We ran PBEsol on HSE06 geometries on the Hf-N pair (Hf_Al–N_i) in AlN (aluminum nitride) (charge +1, spin 1/2, about C1 symmetry) and found that its sum of Al atomic spin populations is 0.08 electrons, its sum of Hf atomic spin populations is -0.01 electrons and its sum of N atomic spin populations is 0.92 electrons. When the Mg-Si pair (Mg_Al–Si_Al) in α-alumina (charge +1, spin 1/2, about C1 symmetry) is calculated with r²SCAN on HSE06 geometries, the sum of Al atomic spin populations is -0.02 electrons, the sum of Mg atomic spin populations is 0.00 electrons, the sum of O atomic spin populations is 1.02 electrons and the sum of Si atomic spin populations is 0.00 electrons.